Simulation summary

PBEsol predicts that HfIr2B2 [I4/mmm] has a formation energy of -0.7 eV per atom.